At the r2SCAN+rVV10 level, one Li atom on free-standing monolayer 1H-MoSe2 with two Se vacancies, one in each face and as close as they can be (at the transition state for passing through) shows a structural deformation energy of the sheet of 2.54 eV.

According to r2SCAN+rVV10, Rh adatom on free-standing graphene with a hexavacancy (one six-membered ring missing) whose 6 rim atoms are replaced by O (activated state for permeation through the membrane) has a structural deformation energy of the sheet of 0.04 eV.

According to r2SCAN+rVV10, lone Cd atom on a substrate-free h-BN monolayer having a single vacancy at an B site (activated state for permeation through the membrane) has a structural deformation energy of the sheet of 1.41 eV.

According to r2SCAN+rVV10, Y adatom on free-standing 1L 1H-MoS₂ with a V_Mo + 3V_S defect complex of adjacent sites, cut from the upper face (activated state for permeation through the membrane) has a structural deformation energy of the sheet of 2.29 eV.

According to r2SCAN+rVV10, one Sn atom on free-standing graphene with a six-atom hole (one ring) whose 6 rim atoms each carry one F (at the transition state for passing through) (remark: the highest hop lies on one face, not in the crossing) has a structural deformation energy of the sheet of 2.92 eV.

According to r2SCAN+rVV10, one Na atom on suspended single-layer 1H-WS₂ with a pair of neighbouring V_S in the upper face (activated state for permeation through the membrane) has a structural deformation energy of the sheet of 6.43 eV.

At the rev-vdW-DF2 level, one Sb atom on free-standing pristine monolayer 1H-NbS2 (at the transition state for passing through) shows a structural deformation energy of the sheet of 6.20 eV.

According to r2SCAN+rVV10, Bi adatom on a free-standing h-BN monolayer with a 21.8° 5-7 grain boundary with B-B bonds (activated state for permeation through the membrane) has a structural deformation energy of the sheet of 11.36 eV.

At the r2SCAN+rVV10 level, one Sb atom on free-standing monolayer 1H-WSe2 with a vacancy of one W and three of its Se neighbours (cut from the upper face) (at the transition state for passing through) shows a structural deformation energy of the sheet of 1.90 eV.

At the r2SCAN+rVV10 level, Pt adatom on a free-standing h-BN monolayer with a 21.8° 5-7 grain boundary with N-N bonds (activated state for permeation through the membrane) shows a structural deformation energy of the sheet of 6.73 eV.

According to r2SCAN+rVV10, one Ru atom on free-standing monolayer h-BN with a divacancy (at the transition state for passing through) (remark: the saddle is unconfirmed) has a structural deformation energy of the sheet of 1.39 eV.

At the r2SCAN+rVV10 level, one V atom on free-standing graphene with a divacancy whose 4 rim atoms are replaced by N and O in turn (at the transition state for passing through) shows a structural deformation energy of the sheet of 0.64 eV.

At the r2SCAN+rVV10 level, one yttrium atom on free-standing graphene with a double vacancy whose 4 edge atoms are replaced by oxygen (activated state for permeation through the membrane) shows a structural deformation energy of the sheet of 5.61 eV.

According to r2SCAN+rVV10, one Rh atom on free-standing monolayer 1H-MoS₂ with one S vacancy in the top face, under 4% biaxial tensile strain (activated state for permeation through the membrane) has a structural deformation energy of the sheet of 4.03 eV.

At the r2SCAN+rVV10 level, single antimony adatom on suspended monolayer ZrS₂ (1T polytype) without defects (activated state for permeation through the membrane) shows a structural deformation energy of the sheet of 4.34 eV.

At the r2SCAN+rVV10 level, one Mo atom on a substrate-free InSe single layer with an isolated Se vacancy in the uppermost Se plane (activated state for permeation through the membrane) (remark: the highest hop lies on one face, not in the crossing) shows a structural deformation energy of the sheet of 0.87 eV.

At the r2SCAN+rVV10 level, isolated Ni atom on free-standing monolayer 1H-MoS₂ containing a tilt grain boundary of misorientation angle 21.8° made of 5- and 7-membered rings with Mo-Mo homoelemental bonds (activated state for permeation through the membrane) shows a structural deformation energy of the sheet of 0.86 eV.

At the r2SCAN+rVV10 level, one Ar atom on free-standing monolayer h-BN with a four-atom hole (one N and its three neighbours) whose 6 rim atoms are replaced by O (transition-state structure for through-plane transport) shows an energy penalty for distortion of the host sheet of 0.30 eV and a net magnetic moment of 0.00 Bohr magnetons.

At the r2SCAN+rVV10 level, isolated Fe atom on a suspended pristine 1H-WS₂ monolayer (activated state for permeation through the membrane) shows a structural deformation energy of the sheet of 4.06 eV.

According to r2SCAN+rVV10, isolated Sn atom on a suspended pristine 1H-MoSe₂ monolayer (activated state for permeation through the membrane) has a structural deformation energy of the sheet of 7.05 eV.

At the r2SCAN+rVV10 level, Sc single atom on suspended monolayer h-BN containing a four-atom vacancy cluster (N + 3 nearest neighbours) (activated state for permeation through the membrane) shows a structural deformation energy of the sheet of 1.14 eV.

According to r2SCAN+rVV10, isolated Sr atom on a suspended pristine 1H-WS₂ monolayer (activated state for permeation through the membrane) has a structural deformation energy of the sheet of 11.64 eV.

According to r2SCAN+rVV10, 1H-MoSe₂ monolayer, free-standing, with one top-side Se point vacancy and one Sb atom (activated state for permeation through the membrane) has a structural deformation energy of the sheet of 6.00 eV.

According to r2SCAN+rVV10, one Hf atom on free-standing monolayer 1T-SnS2 with two S vacancies, one in each face and as close as they can be (at the transition state for passing through) has a structural deformation energy of the sheet of 3.60 eV.

At the r2SCAN+rVV10 level, isolated Re atom on a suspended pristine 1H-MoS₂ monolayer (activated state for permeation through the membrane) (remark: the top is a crossing of two electronic states) shows a structural deformation energy of the sheet of 7.31 eV.

According to r2SCAN+rVV10, lone molybdenum adatom on suspended monolayer 1H-MoSe₂ with one oxygen dopant replacing an Se atom of the upper face (activated state for permeation through the membrane) has a structural deformation energy of the sheet of 2.59 eV.

According to r2SCAN+rVV10, one Sb atom on free-standing monolayer 1T-PtSe2 with two Se vacancies, one in each face and as close as they can be (at the transition state for passing through) has a structural deformation energy of the sheet of 2.65 eV.

According to r2SCAN+rVV10, isolated Li atom on defective free-standing ML 1T-HfS₂ (one V_S, upper S sublayer) (activated state for permeation through the membrane) has a structural deformation energy of the sheet of 0.66 eV.

According to r2SCAN+rVV10, single Bi atom on freestanding monolayer 1H-MoS₂ with a top-and-bottom S pair both substituted by O (activated state for permeation through the membrane) has a structural deformation energy of the sheet of 8.61 eV.

According to r2SCAN+rVV10, 1H-MoS₂ monolayer, free-standing, with one top-side S point vacancy and one Ru atom (activated state for permeation through the membrane) has a structural deformation energy of the sheet of 5.84 eV.

At the r2SCAN+rVV10 level, one Li atom on suspended single-layer 1H-WSe₂ with a pair of neighbouring V_Se in the upper face (activated state for permeation through the membrane) shows a structural deformation energy of the sheet of 3.75 eV.

According to r2SCAN+rVV10, Cu adatom on a free-standing h-BN monolayer with a 21.8° 5-7 grain boundary with N-N bonds (activated state for permeation through the membrane) has a structural deformation energy of the sheet of 6.73 eV.